Simulation summary

Compound, Symmetry, System, Functional, Vacuum work function [eV]
Zr₃As₂, -, "(001) film, around 10 Å in thickness", r²SCAN, 3.96
Ag₃Al, R3̄m, "(112̄0)-oriented surface, film thickness 7.2 Å", GGA-PBEsol, 4.35
Ca2Zn3Al, P63/mmc, "(10-10) surface, 14.5 Å film", r²SCAN, 2.85
MnAsSe4, -, sheet, LDA, 5.63
YGe3, Cmcm, "(100) surface, 10.0 Å film", LDA, 4.24
La₄GaSb, C2/c, "(100)-oriented surface, film thickness 8.2 Å", r²SCAN+SOC, 2.64
Y₂NO, R3̄m, "(112̄0)-oriented surface, film thickness 10.2 Å", HSE, 3.06
Zr₂ZnN, R3̄m, "(112̄0)-oriented surface, film thickness 9.8 Å", r²SCAN+SOC, 3.23